formula  symmetry  method  remark  energy of mixing from LiBaBiCl6 and LiBaBiI6 in the P312 structure [meV/atom]
triclinic LiBaBiI<sub>3</sub>Cl<sub>3</sub>  P1  PBEsol  doubtful: the cell and its end members may not have kept one structure  -8.58
LiBaBiICl5  P1  HSE06  doubtful: it includes the strain energy of another functional's geometry  0.279